{"compound": "Re2SeTe3", "space_group": "P-1", "system": "2D slab, 1-layer", "method": "r²SCAN+D3(BJ)", "energy of cleavage [J/m^2]": 0.4}
{"compound": "Cu5AgZnO8", "space_group": "Immm", "method": "r2SCAN", "ρ_calc [g/cm3]": 5.387, "average nearest-neighbour interatomic distance [angstrom]": 1.906, "unit-cell parameter a [angstrom]": 6.448, "b-axis length [angstrom]": 6.630, "c-axis lattice parameter [angstrom]": 8.926, "avg. distance from Cu to its 4 NNs [angstrom]": 1.882}
{"compound": "CaPtAs", "space_group": "Pmc21", "system": "Sc substituting for Ca (next to 4 As and 6 Pt), 1 in 8", "method": "PBEsol", "calculated electronic gap between occupied and empty levels [eV]": 0.000}
{"compound": "Pt5Ti5Ge3Si2", "space_group": "Imm2", "system": "neutral Pt vacancy defect (site 2 of 3), 30-atom host supercell, chemical potentials taken from the elemental phases", "method": "PET-OMat-S (machine-learned potential)", "energy of formation [eV]": 3.3}
{"compound": "AlGa5P2As4", "space_group": "P3m1", "system": "neutral P vacancy defect (site 1 of 2), calculated in a cell of 36 atoms", "method": "r²SCAN+D3(BJ)-ATM", "remark": "doubtful", "total spin magnetic moment of the cell [Bohr magnetons]": 0.250, "largest single-site spin moment (m_max) [Bohr magnetons]": 0.027}
{"compound": "NiFe2Mn", "space_group": "P3m1", "method": "r2SCAN", "D(E) averaged from about 0.2 eV below to about 0.2 eV above EF [states/eV per atom]": 1.009, "⟨vF⟩ [10⁵ m/s]": 2.678, "spin polarisation in the vicinity of the Fermi level [%]": -70.36, "largest single-site spin moment (m_max) [Bohr magnetons]": 3.636}
{"compound": "TaNbW6", "space_group": "Cmmm", "system": "neutral W-on-Ta antisite, 32-atom cell, from the pure elements", "method": "PBEsol", "energy of formation [eV]": 0.2}
{"compound": "Mn2CuS4", "space_group": "I41/amd", "system": "Co at the Mn position, 1/8 substitution", "method": "HSE06", "remark": "doubtful: the cells may differ in a second way, such as a distortion that only some of them made, so their differences needn't come from the stated change", "ΔE_sub [eV]": 0.4}
{"compound": "Ga2CuAgSe4", "space_group": "Amm2", "method": "optB88-vdW", "remark": "doubtful: it includes the strain energy of another functional's geometry", "E_f [eV/atom]": -0.4}
{"compound": "SrBi2O6", "space_group": "P-31m", "system": "V substituting for Bi, 1 in 6", "method": "r²SCAN+rVV10", "calculated largest eigenvalue gap in the neighborhood of the Fermi level [eV]": 1.731, "calculated electronic gap between occupied and empty levels [eV]": 1.731, "lab value": "undoped SrBi2O6 (P-31m): optical gap 1.93 eV (diffuse reflectance)"}
{"compound": "IrMo", "system": "thin (110)-oriented layer, approximately 10 Å thick, {100} in cubic notation, with cobalt replacing the outermost iridium", "method": "r2SCAN", "D(E) averaged from about 0.2 eV below to about 0.2 eV above EF [states/eV per atom]": 0.759, "spin polarisation in the vicinity of the Fermi level [%]": -20.75}
{"compound": "CuPd3Fe", "space_group": "Cmcm", "method": "HSE06", "net magnetic moment μ [μB per atom]": 0.9}